Calculated properties

Task: estimate the r2SCAN+D4 result for AuCuCl4 [No. 13].
Answer: magnetization M 0.00 μB/atom

Task: estimate the hybrid DFT (HSE06) result for MnCaN2 [No. 166].
Answer: maximum local magnetic moment 2.94 μ_B, volume magnetization μ_0M 0.00 T and energetic preference for ferromagnetism over the lowest-lying alternative ordering -4 meV per magnetic atom